The extrinsic-type stacking fault on the (111) plane of elemental silicon (Fd-3m, #227) was studied in HSE06 on r2SCAN geometries (remark: not checked against measurements), where its planar fault energy equals 41.5 mJ/m². Within r2SCAN+rVV10 + harmonic transition-state theory on rescaled rev-vdW-DF2 geometries and vibrations, N diffusion toward the bulk at the Al-terminated Al3Ta(110) surface (N coverage 1.4 atoms/nm², from the most stable surface site to the most stable subsurface site up to 2.15 Å deep) (remark: not checked against measurements; a lower route may have been missed) is found to have a decadic logarithm of the 200 °C rate coefficient in s⁻¹ of -7.6, a decadic logarithm of the 300 °C rate coefficient in s⁻¹ of -4.0 and a decadic logarithm of the 400 °C rate coefficient in s⁻¹ of -1.5. Within HISS, an O vacancy near the a-Al2O3/c-In2O3(001) (bixbyite) interface (1.1 Å into the amorphous Al2O3 from interface 2, total charge +1, reaction: H in the O vacancy → the vacancy + H on a nearby anion) (remark: one path at one site in one model; an end point may not be fully relaxed; more than one step, with one saddle converged; the path dips below its start; not checked against measurements) is found to have a forward reaction barrier of 1.95 eV. amorphous SiO2 with 2.1 OSiMe3 and 2.1 OH per nm² was studied in PBEsol ΔSCF on r2SCAN+rVV10 geometries (remark: its lab check passed, but had no case like this; one small patch, and a learned potential made the glass; the surface is metastable, as it has a lower form), where its binding energy Eb of the 2p3/2 level of interior silicon approximately 7 Å deep (with respect to the vacuum level, aligned to one measured peak) equals 108.13 eV and its binding energy Eb of the 1s level of interior oxygen approximately 7 Å deep (with respect to the vacuum level, aligned to one measured peak) equals 537.54 eV. Within PBE0-D3(BJ) on r2SCAN+rVV10 geometries, one triplet O2 molecule in glassy HfSiO4 (remark: not checked against measurements; a learned potential made the glass; the search can miss sites where the gas takes an electron or reacts) is found to have a ΔE_sol (free gas → lowest-energy site, negative if exothermic, median over 5 cells) of -0.22 eV. The reaction RuCpEt(CO)2 → Ru(C5H5)Et(CO)* + CO (RuCpEt(CO)2 = dicarbonyl(cyclopentadienyl)(ethyl)ruthenium) on amorphous Ta2O5 with 4.7 OH/nm² (in-plane cell area 1.27 nm²) was studied in rev-vdW-DF2//r2SCAN+rVV10 (remark: not checked against measurements; one patch of a glass that a learned potential made; the slab has a lower form), where its ΔE, separated reactants → adsorbed products equals 1.08 eV, its energy of the separated products relative to the separated reactants equals 1.27 eV and its energy cost of desorbing the volatile by-product equals 0.18 eV. The (O_{C}–F_{i}) defect complex in 4H-carborundum (P63mc, #186) (4H polytype, charge 0, spin 1/2, on the quasi-cubic site of C, about Cs symmetry, nucleus: Si with 4 C at 1.88 to 1.89 Å, 5.0 Å from the atom with the most spin, mean of 2 alike) was studied in DD-PBE0 on HSE06 geometries, where its N↑ − N↓ in the atom's Voronoi cell equals 0.007 electrons. Within LAK ΔSCF on r2SCAN geometries, an O atom (neighbours Ga at 1.85 Å (which has 4 O), Zn at 1.91 Å (4 O), Zn at 2.05 Å (5 O), Zn at 2.08 Å (5 O)) in amorphous In-Ga-Zn oxide (In:Ga:Zn = 2:1:2) (defect-free, quenched sample 3) (remark: not checked against measurements; a learned potential made the glass) is found to have a ΔBE(O 1s) relative to the O mean in the defect-free film of 0.25 eV. An isolated [110] wire in vacuum, 0.98 nm in diameter, of rhodium aluminide (Pm-3m, #221) (24 atoms per unit cell, composition Al12Rh12, T = 300 K, transport along the wire axis) was studied in RPBE on rescaled r2SCAN geometries (remark: not checked against measurements), where its conductance in the ballistic limit (Fermi energy shifted by -0.2 eV) equals 5.31 G₀, its conductance in the ballistic limit (Fermi energy shifted by -0.1 eV) equals 6.53 G₀, its conductance in the ballistic limit (Fermi energy shifted by +0.1 eV) equals 5.30 G₀ and its conductance in the ballistic limit (Fermi energy shifted by +0.2 eV) equals 7.46 G₀. A Cl_{O} center in monoclinic zirconium oxide (charge 0, spin 1/2, on the O site with 3 Zr at a mean 2.09 Å, about C1 symmetry, nucleus: Zr with 6 O at 2.10 to 2.27 Å and 1 Cl at 2.44 Å, with the most spin) was studied in HSE06 (remark: not checked against measurements), where its ⁹¹Zr quadrupole coupling constant CQ equals -24.9 MHz and its quadrupolar asymmetry parameter ηQ equals 0.19. Within LAK + defect scattering theory, an Al_{Pd} center in intermetallic PdAl (P213, #198) (remark: not checked against measurements) is found to have a Δρ0/c in the dilute limit of 13.5 μΩ cm per at.%. pristine rutile TiO2(110) after substitution of 2 F for each of 7.8 O/nm² (1.15 nm² slab cell) was studied in r2SCAN+rVV10 (remark: a rebuilt layer, which a real surface needn't reach; sensitive to the slab's thickness), where its average Bader charge before modification on lifted surface Ti bonded to 4 added F equals 2.34 e, its average Bader charge after modification on lifted surface Ti bonded to 4 added F equals 2.41 e, its d_avg of uncleaved titanium–oxygen back bonds before the surface is modified (surface Ti subsequently raised and coordinated by 4 added F) equals 1.817 Å and its d_avg of uncleaved titanium–oxygen back bonds once the surface is modified (lifted surface Ti carrying 4 added F) equals 1.835 Å.